| Crystal | Space group | Case | Theory | Remark | Electron effective mass m* [m_0] | observed |
|---|---|---|---|---|---|---|
| orthorhombic indium monosulfide | #58 | +1.5% uniaxial strain along [001], other dimensions held | r2SCAN | - | 0.40 | unstrained InS (orthorhombic, Pnnm): electron mass 0.4 m_e |
| tetragonal NaMg$_2$AlSe$_4$ | #121 | - | r2SCAN | - | 0.23 | - |
| rhombohedral Rb$_4$CsH$_5$ | #166 | - | r2SCAN | doubtful | 0.55 | - |
| Cd6S2SeTe3 | Cm | - | r2SCAN | - | 0.10 | - |
| orthorhombic GeSiO$_4$ | #43 | -1.5% uniaxial strain along [001] | MS0 | - | 0.50 | - |
| rhombohedral LaH$_2$I | #166 | - | rev-vdW-DF2 | - | 2.11 | - |
| tetragonal RbKCu$_2$C$_4$ | #115 | at 6 GPa | r2SCAN | - | 0.28 | - |
| tetragonal Li$_{10}$SiP$_2$Se$_{12}$ | #105 | +1% uniaxial strain along [100], other dimensions held | HSE06 | - | 0.47 | - |
| trigonal La$_3$Y$_2$LuO$_9$ | #156 | - | r2SCAN | - | 2.17 | - |
| trigonal AlSiO$_3$ | #162 | -1% uniaxial strain along [1-100] | SCAN | doubtful | 2.42 | - |
| trigonal Cu$_2$SrSe$_2$ | #164 | - | PBEsol | - | 0.08 | - |
| monoclinic zirconium molybdate | #12 | -0.8% uniaxial strain along [001] | TASK | - | 1.04 | - |